Calculated properties

compound, method, remark, log10 of the upper limit to the rate constant in s⁻¹ at 300 °C in 100 Pa of N₂
gas-phase reaction Al(CH3)I2 → Al(CH3)I + I, a collision-limit estimate on r2SCAN-D4//PBE0-D3(BJ) with Lindemann falloff, not checked against measurements, -13.5